First-principles data

formula & space group & system & lab value & theory & remark & result \\
\hline
Ba2Bi2O2S3 & C2/m & - & - & GGA-PBEsol & - & CBM effective mass 0.41 m_0 \\
Mg2YNbO6 & R3 & - & - & GGA-PBEsol & - & min. optical phonon freq. at Γ (imag. as negative) 170.6 cm-1; mean clamped-ion dielectric constant 4.387; directionally averaged long-wavelength refractive index 2.095; double refraction (n$_e$ − n$_o$) -0.047 \\
Ta$_5$V$_3$ & P4/mmm, #123 & - & - & GGA-PBEsol & - & C$_{33}$ 285.0 GPa; C$_{44}$ 46.47 GPa; Poisson's ratio (Voigt–Reuss–Hill average) 0.384; longitudinal sound velocity v$_l$ (polycrystalline) 4.417 km s⁻¹; isotropic aggregate V$_S$ 1.919 km s⁻¹; θ$_D$ from elastic constants 256.5 K \\
GaHf$_2$N & P6$_3$/mmc, #194 & - & - & r²SCAN & - & density of electronic states g(E) within roughly 0.2 eV on either side of the Fermi level 0.288 states/eV per atom \\
BaNaP & P4/nmm, #129 & - & - & r²SCAN & - & hole conductivity effective mass (directional harmonic mean) 0.419 m_0 \\
GeSi$_3$ & P-6m2, #187 & - & - & GGA-PBEsol & - & calculated lowest direct band-gap energy E$_{dir}$ 0.670 eV \\
AlGaNP & P3m1, #156 & -2.25% uniaxial strain along [11-20] & - & SOGGA11 & - & calculated energy band gap 0.00 eV \\
Cl$_6$InTl$_2$Y & R3, #146 & - & - & PET-OMat-S (machine-learned potential) & - & Voigt–Reuss–Hill shear modulus 4.71 GPa; E$_{VRH}$ 12.80 GPa; C$_{11}$ 24.25 GPa; C$_{12}$ 16.83 GPa; C$_{13}$ 11.40 GPa; C$_{33}$ 15.55 GPa \\
Nb$_4$Ta$_3$Ti & P4/mmm, #123 & - & - & HSE & - & volume per atom 17.9 Å³/atom \\
AlGa$_2$N$_3$ & Imm2, #44 & - & - & PBEsol on HSE06 bands with spin–orbit coupling & - & mean mobility of electrons over crystal directions at 300 K 1222 cm² V⁻¹ s⁻¹; μ$_n$ (∥ strain plane, avg., 300 K) 1228 cm² V⁻¹ s⁻¹; μ$_e$,⊥(300 K) along the strain-plane normal 1209 cm² V⁻¹ s⁻¹; 300 K hole mobility μ$_p$, avg. over crystal directions 69.35 cm² V⁻¹ s⁻¹; average μ$_h$ in the strain plane at 300 K 74.72 cm² V⁻¹ s⁻¹; μ$_p$ normal to the strained plane at 300 K 58.61 cm² V⁻¹ s⁻¹ \\
α-cristobalite germanium dioxide & P4$_1$2$_1$2, #92 & +2% biaxial strain in the (110) plane & unstrained GeO2 (rutile, P42/mnm): highest zone-centre phonon = 870 cm⁻¹ (single crystal, B2g, Raman) & GGA-PBEsol & without LO-TO splitting & highest optical phonon frequency at Γ 914 cm-1 \\
CdMgSTe & Cm, #8 & - & - & GGA-PBEsol & doubtful & static k value 9.3 \\
La$_4$N$_2$O$_3$ & C2/m, #12 & - & - & GGA-PBEsol & - & CBM effective mass 1.08 m_0 \\
HfO$_6$Sc$_2$Sr & P-3m1, #164 & - & - & GGA-PBEsol & - & formation energy from the elements -3.37 eV per atom \\
AgAuRb$_2$Se$_2$ & C2/m, #12 & - & - & WC & - & formation energy from the elements -0.66 eV per atom \\
In$_3$SSe & P2/m, #10 & - & - & HSE & - & calculated energy band gap 0.00 eV \\